Computed values

the elementary step Hf(NH3)Cl4* → Hf(NH2)Cl4* + H* at the Hf/N-terminated (100) surface of HfN was studied in RPBE//rev-vdW-DF2 (remark: the program warned about an electronic state; a much lower path may exist), where its activation energy from the adsorbed reactant equals 1.72 eV. Al(C2H5)2(CH3) adsorbed on Al-terminated Al3Ta(110) was studied in detailed balance with unit sticking on rev-vdW-DF2 (remark: this method missed its lab check on binding energies), where its log10(k_d/s⁻¹) for desorption at 200 °C equals 6.1, its log10(k_d/s⁻¹) for desorption at 300 °C equals 8.4 and its log10(k_d/s⁻¹) for desorption at 400 °C equals 10.0. Within r²SCAN+rVV10//rev-vdW-DF2, the reaction Mo(NH3)F5* → MoF5* + NH3* on Mo/N-terminated β-Mo2N(001) (remark: this method puts whole depositions too far uphill; may include the slab's own magnetism; the program warned about an electronic state) is found to have a reaction energy E_rxn, non-interacting separate adsorbates of -1.81 eV. Within HSE06 ΔSCF, an O atom (bonded to 3 Hf at 2.00 to 2.08 Å; 2.4 Å from the defect's centre; 5.1 Å into the amorphous HfO2 from the interface) at an O vacancy (charge 0; 5.5 Å into the amorphous HfO2 from the interface) in a stack of amorphous HfO2 on amorphous SiO2 (remark: atoms' shifts narrowly missed their lab check; one small model of the interface) is found to have an O 1s BE shift vs. the same atom without the defect of 0.11 eV. an isolated pair of neutral F and Cr atoms (lowest electronic state found, head-on collision, by centre-of-mass energy) was studied in scalar-relativistic LDA (remark: not checked against measurements), where its distance of closest approach at 1000 eV equals 0.3858 Å and its distance of closest approach at 3000 eV equals 0.2392 Å. the elementary step CH2NH* → CHNH* + H* at the Al/Ir-terminated (110) surface of IrAl was studied in RPBE//rev-vdW-DF2, where its activation energy from the adsorbed reactant equals 0.55 eV and its energy of the activated complex relative to the reactant in the gas phase equals -0.28 eV. cyclo[C(CH3)(O)CHCHCHCHCH](ads) → CH3C(O)CHCHCHCHCH(ads) on Mo(110) was studied in harmonic transition-state theory on RPBE//rev-vdW-DF2, where its log10 of the rate constant of the forward reaction in s⁻¹ at 200 °C equals 7.9, its log10 of the rate constant of the forward reaction in s⁻¹ at 300 °C equals 8.8, its log10 of the rate constant of the forward reaction in s⁻¹ at 400 °C equals 9.4 and its 300 °C reverse rate constant, log10(k/s⁻¹) equals 4.1. Within transition-state theory on r²SCAN+rVV10, the reaction O-H* + SiMe3Cl → O-SiMe3* + HCl (first ligand exchange) on SiO2(101) surface (α-cristobalite) bearing 4.9 OH/nm² as single silanols (in-plane supercell area 1.63 nm²) (remark: this method missed its lab check on barriers) is found to have a log₁₀ of the rate of crossing the barrier from the gas, per free site, in s⁻¹, at p = 1 Torr and T = 100 °C of -7.0, a log₁₀ of the rate of crossing the barrier from the gas, per free site, in s⁻¹, at p = 1 Torr and T = 200 °C of -5.5, a log₁₀ of the rate of crossing the barrier from the gas, per free site, in s⁻¹, at p = 1 Torr and T = 300 °C of -4.4, a log₁₀ of the rate of crossing the barrier from the gas, per free site, in s⁻¹, at p = 1 Torr and T = 400 °C of -3.7, a log₁₀ of the first-order rate constant for reaction from the adsorbed state, in s⁻¹, at 100 °C of -2.3 and a log₁₀ of the first-order rate constant for reaction from the adsorbed state, in s⁻¹, at 200 °C of 0.6. Within ωB97M-V/C-PCM//B3LYP-D4 with no outer waters, the formation of [Sc(C3H2O4)(H2O)4]⁺ from [Sc(H2O)7]³⁺ and C3H2O4²⁻ in aqueous solution with release of 3 H2O (ligand, in any protonation state: malonate) (remark: the same calculation in ωB97M-V/SMD missed its lab check) is found to have a lg K for complex formation at 25 °C of 34.9. Within PBE0-D3(BJ), the gas-phase reaction Ti(OMe)3(OiPr) → Ti(OMe)3 + OiPr is found to have a r(Ti-O), leaving ligand, reactant geometry of 1.792 Å, a total WMBO to the leaving ligand of 0.97, a relaxed force constant of the dissociating bond of 350 N/m, a net Bader charge on the leaving group in the reactant of -0.57 e and an electronic dissociation energy to frozen fragments of 454 kJ mol⁻¹. Within r2SCAN meta-GGA, N replacing O in θ-aluminum oxide (most stable geometry for each charge state) (remark: not checked against measurements) is found to have a V_rel (q = 0) of 2.6 Å^3. an isolated neutral In–Au atom pair (different orbitals for different spins, lowest state found) was studied in scalar-relativistic PBE0 (remark: unlike r2SCAN's), where its excess of α over β electrons at an interatomic distance of 0.6 Å equals 2. Within r²SCAN+rVV10, one N2 molecule in porous organosilicate glass (SiCOH) with a CH3:Si ratio of 2:3 (Si27C18O45H54 model) (in the limiting constriction of one cell, whose centre lies 2.82 Å from the nearest atom of the undistorted network, shortest contact 2.87 Å for N···H) (remark: the glass is a bond-switching model; a lower path may be missing; the top is approximate, as no saddle converged) is found to have a jump length across the barrier of 0.8 Å, a maximum host-atom displacement between the endpoints of the migration step of 0.1 Å, a ΔE‡ for that one hop from the shallower to the deeper site (coarser settings) of 0.00 eV and an E_m of that single hop from its lower-energy site (coarser settings) of 0.00 eV. an isolated neutral Fe–Ga atom pair (ΔE = E_pair − ΣE_atom, lowest electronic state identified) was studied in scalar-relativistic PBE0 (remark: not checked against measurements), where its two-body interaction energy at 1.2 Å separation equals 37.26 eV, its two-body interaction energy at 1.3 Å separation equals 23.31 eV, its two-body interaction energy at 1.4 Å separation equals 14.60 eV, its two-body interaction energy at 1.5 Å separation equals 9.051 eV, its two-body interaction energy at 1.6 Å separation equals 5.413 eV and its two-body interaction energy at 1.8 Å separation equals 1.457 eV. Within ωB97X-D3(BJ), gaseous TaCl4(OSiMe3)⁻ (doublet, anion of: tetrachloro(trimethylsiloxo)tantalum) is found to have a Ta Hirshfeld charge of 0.50 e, a minimum Hirshfeld atomic charge q(Cl) of -0.35 e, a highest q_Hirshfeld among the Cl atoms of -0.29 e, a Hirshfeld charge on the trimethylsiloxo ligand of -0.26 e, an integrated spin density on the Ta atom (Hirshfeld partitioning) of 0.78 and a lowest Hirshfeld spin population on a single Cl atom of 0.05. Si–O bond scission in Si(OH)3-OSiH3, a molecular model of SiO2, via acidic hydrolysis with H3O⁺ in water (explicit solvation by 3 further H2O, 1 mol dm⁻³ etchant, by an associative mechanism) was studied in PBE0-D3(BJ)/SMD//B3LYP-D4 (remark: this method missed its lab check; probably too high, as the hydronium must stay beside the bond), where its ΔG_RC relative to isolated reactants (T = 25 °C) equals 19.8 kJ mol⁻¹, its activation free energy ΔG‡ from the isolated reactants to TS1 at 25 °C (H transfer with formation of the Si-O bond) equals 86.2 kJ mol⁻¹, its Gibbs energy of the addition intermediate at 25 °C measured from the isolated reactants equals 84.7 kJ mol⁻¹, its G_rel of transition state 2 (H transfer and Si–O bond rupture, 25 °C, zero at the isolated reactants) equals 83.5 kJ mol⁻¹ and its free energy of the product complex with respect to the isolated reactants at 25 °C equals 40.2 kJ mol⁻¹. Within HSE06 hybrid DFT, an H interstitial near the interface of pseudomorphic Al0.25Ga0.75N with GaN(0001) (2.5 Å into the Al0.25Ga0.75N from interface 1, the Ga face, (0001), of GaN against Al0.25Ga0.75N, bonded to 1 Ga + 1 N at charge +1, bonded to 1 Al + 2 Ga at charge -1) (remark: one site in one model; its depth differs with its charge) is found to have a total spin moment in charge state +1 of 0.00 μ_B, a length of the shortest bond formed by the H atom, with N, charge state +1 of 1.003 Å and an intrinsic atomic orbital charge, H atom, q = +1 of 0.24 e. Within ωB97M-V//ωB97X-D3(BJ), the gas-phase DEA reaction SiH(NCO) + e⁻ → Si(NCO) + H⁻ (remark: not checked against measurements) is found to have a 0 K thermochemical threshold energy of 2.37 eV. polar orthorhombic (Pca21) ZrO2 with Ca on 9.38% of the cation sites and compensating vacancies on 4.69% of the O sites (stress-free, one quasi-random Zr29Ca3O61 cell) was studied in DFT (PBEsol) (remark: not checked against measurements; the polar phase is strongly distorted), where its tr(ε_∞)/3 equals 5.27. silicon atom replacing indium in a free-standing InSe monolayer was studied in r²SCAN+rVV10 (remark: a shallow level, mostly set by the cell's size; depends on the cell's size; such values missed their lab check), where its (+/0) defect level above the top of the valence band equals 1.68 eV, its (+/0) defect level below the bottom of the conduction band equals 0.39 eV and its vacuum-referenced (+1/0) charge transition level equals -4.59 eV. Within DD-PBE0 on HSE06 geometries, the complex formed by a N self-interstitial and a N self-interstitial in GaN (gallium(III) nitride) (charge +1, spin 1/2, about C1 symmetry, nucleus: Ga with 4 N at 1.91 to 1.96 Å, 2.45 Å from the atom with the most spin) (remark: the isotropic part lacks core polarization) is found to have a Fermi contact term for ⁶⁹Ga of 38.2 MHz and a ⁶⁹Ga anisotropic hyperfine parameter b (A∥ = a + 2b) of 2.99 MHz. The reaction Zr* + 4 F* + 4 SiH4(g) → Zr vacancy + ZrH4(g) + 4 SiH3F(g) at a top Zr atom (originally bonded to 6 F) on ZrF4(100) in the β phase (1.54 nm² slab cell) was studied in RPBE//r²SCAN+rVV10 (remark: r2SCAN+rVV10 missed its lab check on which materials etch), where its net reaction energy per atom removed equals 5.88 eV. Within ωB97M-V//ωB97X-D3(BJ), the gas-phase dissociation GaH3(NHMe2)⁻ (in loosely held pieces) → GaH2(NHMe2)⁻ (as loosely held pieces) + H (remark: not checked against measurements; the ion is at best metastable; a dipole-bound anion wouldn't show in this basis) is found to have an energy change on dissociation at 0 K of 2.43 eV. The band of the symmetric C-H stretch of CH3 bonded to N (4 modes per cell) at the reacting site after the step Si-H* + HfCp(NMe2)3 → Si-Hf(C5H5)(NMe2)2* + HNMe2 on Si(100)-(2×1):H with one H bonded to each Si of every dimer (1.2 nm² per periodic cell) was studied in DFT (PBEsol) (remark: the product may have lower forms), where its intensity-weighted average harmonic wavenumber equals 2865 cm^-1.